First-principles data

Compound & Symmetry & System & Functional & Remark & Only stable charge [e] \\
\hline
galena (PbS) & Fm-3m & interstitial Pd & r2SCAN+rVV10 with HSE06 band edges & a lower state may be missing; a further charge may be stable; this method missed its lab check & 0.00 \\